Computed values

Q: What does r²SCAN molecular dynamics give for the recoil ejection of SiBr3(SiH) from the surface of bare p(2×2) buckled-dimer (100) surface of silicon modified by adding 6.8 HBr per square nanometer (kick along the outward normal to the group SiBr3(SiH) as a whole, which has 2 Si-Si bonds to the surface and whose Si lies 3.10 Å below the highest atom, 1.18 nm² cell at 0 K, one trajectory after a recoil of 7.341 eV)?
A: The SiBr$_{3}$(SiH) displacement along the outward normal at t = 453.15 fs is 3.50 Å and the SiBr$_{3}$(SiH) displacement along the outward normal at t = 614.63 fs is 4.00 Å.